Simulation summary

HISS predicts that a Si dangling bond bonded to three C atoms near the interface between nitrided SiO2 and the polar faces of 4H-SiC (0.7 Å into the 4H-SiC from interface 1, the Si face, (0001), of 4H-SiC against nitrided SiO2, total charge 0, reaction: Si• + HF → Si-F + H) (remark: one path at one site in one model; the products have a lower arrangement; not checked against measurements) has an energy of the final state relative to the neutral dangling bond alone and HF in the gas of 0.08 eV.
r2SCAN on HSE06 geometries predicts that P on O's site in β-Ga2O3 in C2/m (charge 0, spin 1/2, on the O site with 3 Ga at a mean 1.91 Å, about Cs symmetry, nucleus: O with 4 Ga at 1.85 to 2.18 Å, 2.89 Å from the atom with the most spin) (remark: this charge is never the stable one) has a quadrupole coupling eQVzz/h of ¹⁷O of -2.27 MHz and a net spin on the atom (in its Voronoi cell) of 0.023 electrons.
r2SCAN ΔSCF on r2SCAN+rVV10 geometries gives an F atom (bonded to Sn; one of 2 alike) of intact adsorbed SnF4 on α-cristobalite SiO2(101) with 4.9 single silanols per nm² (coverage 0.61 per nm²) (remark: its lab check passed, but had no case like this) a core-level F 1s binding energy (from the vacuum level of the adsorbate-free surface, calibrated to one measured line) of 690.75 eV.
PBEsol predicts that C(i) migration in cubic Y2O3 (path: the lowest for long-range travel, charge +4) (remark: a rival form or path lies close; not checked against measurements) has a migration volume (positive if pressure raises the barrier) of -3.3 Å³, a slope of the migration barrier with tensile biaxial strain in the (001) plane (minimum over orientations) of -59 meV/%, a slope of the migration barrier with tensile biaxial strain in the (001) plane (maximum over orientations) of 82 meV/%, a slope of the migration barrier with tensile strain under uniaxial stress along [110] (minimum over orientations) of -43 meV/% and a slope of the migration barrier with tensile strain under uniaxial stress along [110] (maximum over orientations) of 84 meV/%.
r2SCAN+rVV10//rev-vdW-DF2 predicts that the reaction HCHO* → CH2* + O* on Si-terminated ZrSi2(021) (axes c < a < b) (remark: not checked against measurements) has a reaction energy (each species adsorbed separately) of -1.53 eV.
r2SCAN predicts that an O atom (bonded to 3 In and 1 Zn; 2.82 Å from the defect) at interstitial H (charge -1; as a hydroxyl; nearest metals Zn at 2.2 Å, Zn at 2.4 Å, Zn at 2.4 Å, In at 2.6 Å and Zn at 2.7 Å) in a-InZnO (In:Zn = 1:3) (remark: not checked against measurements; a learned potential made the glass; it may ionize in a larger cell; metals trap two of the electrons, and in HSE06 such forms are almost never as stable as charge +1; includes a lasting rearrangement of the glass; without the cell's charged background, about 0.2 eV higher per unit of positive charge; with the core hole its sign may differ) has an initial-state O 1s binding-energy shift (relative to its element's mean in the defect-free film) of 0.04 eV and an initial-state O 1s binding-energy shift (relative to the same atom without the defect) of 0.16 eV.
LC-ωPBE-D3(BJ)/SMD//B3LYP-D4 gives the aqueous cleavage of the Ge-H bond of GeH2(SiH3)-H (a cluster model of SiGe) by F⁻ (3 further explicit waters, etchant at 1 mol/L, direct path with no adduct) (remark: this method missed its lab check; the change with temperature is unreliable; ωB97M-V's barriers for Ge and SiGe are far above those from measured etch rates) a log10 of the Eyring rate per bond in s⁻¹ (80 °C, 1 mol/L of etchant) of -16.2.
transition-state theory with Eckart tunneling on ωB97M-V//ωB97X-D3(BJ) predicts that the gas-phase ligand exchange Ir(EtCp)(chd) + Al(CH3)3 → Ir(CH3)(chd) + Al(EtCp)(CH3)2 (chd: 1,3-cyclohexadiene) (remark: not checked against measurements; in ωB97M-V at 300 °C it's limited by the products' separation, so only an upper bound) has a log10 of the reaction probability per collision (100 °C, high-pressure limit) of -25.1, a log10 of the reaction probability per collision (200 °C, high-pressure limit) of -19.5, a log10 of the reaction probability per collision (300 °C, high-pressure limit) of -16.1 and a log10 of the reaction probability per collision (400 °C, high-pressure limit) of -14.4.
ωB97M-V/C-PCM//B3LYP-D4 predicts that the aqueous cleavage of the Ti-N bond of Ti(NH2)3-NHTi(NH2)3 (a cluster model of a nitrogen-rich nitride of Ti) by HO2⁻ (keeping its O-O bond) (3 further explicit waters, etchant at 1 mol/L, direct path with no adduct) (remark: this method missed its lab check; the change with temperature is unreliable; the metal has fewer neighbors than in many solids, so may react far more easily than its film; the metal may hold too few waters; ωB97M-V's barriers on metals are below measured ones; forms with a further bridge, which can be much lower, were left out) has a log10 of the Eyring rate per bond in s⁻¹ (80 °C, 1 mol/L of etchant) of 10.9.
r2SCAN gives interstitial Co in amorphous SiOCN containing 11% H (q = 0 e, averaged over the simulation cells) (remark: not checked against measurements; the glass is a bond-switching model; a lower path may be missing) a barrier to migrate 10 Å from its lowest site of 2.42 eV.
r2SCAN+rVV10 predicts that the reaction HfCl* + F* + SiCl4(g) → HfCl2* + SiFCl3(g) at a top Hf atom (originally bonded to 6 F) on amorphous HfOF2 (1.39 nm² cell) (remark: not checked against measurements; one site of one small amorphous model) has a reaction energy of the ligand's uptake of -0.43 eV.
r2SCAN+rVV10 gives the reaction H(surface) + 1/2 I2(g) → I(surface) + 1/2 H2(g) on H-passivated Ge(111) (one H per top Ge atom) in which 4.8 H/nm² have been swapped for I (cell area 1.25 nm²) (remark: this method missed its lab check on metals) a mean reaction energy (from zero up to this coverage) of -0.99 eV.